According to PBEsol, trigonal TaNbN (space group #156) (remark: without LO-TO splitting) has a highest Γ-point phonon frequency of 560 cm^-1.